Simulation summary

[GGA-PBE] CoNiGeSi [Pmn21], (010) surface, 15.9 Å film: WF = 4.68 eV
[GGA-PBE] PdCrSb2, (10-10) film, about 7 Å thick, with P for the outermost Sb: WF = 4.84 eV
[GGA-PBE] SnNi2Sc2 (100) surface [No. 127], 7.1 Å film: WF = 3.45 eV
[GGA-PBEsol] In2Au, slab model of the (110) surface, about 9 Å thick, with Li for the outermost Au: WF = 3.71 eV
[GGA-PBE] YSc4N5 (100) surface [No. 12], 4.7 Å film: WF = 3.81 eV
[GGA-PBEsol] NbBSi2 (11-20) surface [No. 160], 6.2 Å film: WF = 3.95 eV
[LDA] CoRh, slab model of the (001) surface, about 8 Å thick ({10-11} on the underlying hexagonal axes): WF = 4.94 eV
[GGA-PBE] Rh [Fm-3m], (311) surface, 9.1 Å film: WF = 4.83 eV [measured: Rh (Fm-3m): work function 4.65 eV]
[LDA] AlTi (11-20) surface [No. 187], 8.6 Å film: WF = 3.59 eV
[r²SCAN] WNbTe4, freestanding sheet: WF = 5.06 eV
[GGA-PBEsol] In2AsBi, point defect Se_As in a sheet, 11.1% Se (remark: doubtful): WF = 4.12 eV
[BLYP] NiCoSi4 (101) surface [No. 123], 12.3 Å film: WF = 4.44 eV